Simulation summary

Zr2InC MAX phase [P63/mmc] | GGA-PBEsol | mean atomic volume: 18 Å^3/atom
AgCl32Cs15I16Pd8 [Cm] | r²SCAN, harmonic | lowest zone-centre optical mode frequency calculated with r2SCAN (negative if imaginary): 17 cm⁻¹ | highest zone-centre mode frequency from r²SCAN, neglecting LO–TO splitting: 337 cm⁻¹ | frequency of the leading phonon instability in r²SCAN (negative, 0 if no mode is unstable): 0 cm⁻¹ | highest phonon frequency calculated with r2SCAN: 341 cm⁻¹ | r²SCAN mean phonon frequency: 114 cm⁻¹ | r2SCAN ratio of the top to the bottom of the first phonon gap (1 if gapless): 1.11